When an ordered monolayer of NbOI₂-type TaOBrI with alternating Br and I bridges whose metals pair up across Br (after relaxation of an initially polar structure) is calculated with DFT-r2SCAN (remark: not checked against measurements; it has no polar well), the lattice constant along the metal-oxygen chain axis is 3.860 Å, the lattice constant along the halogen-bridged axis is 7.284 Å, the thickness measured from the bottom atomic plane to the top atomic plane is 4.23 Å and the metal dimerization, long minus short metal-metal distance across the halogen bridges is 1.333 Å.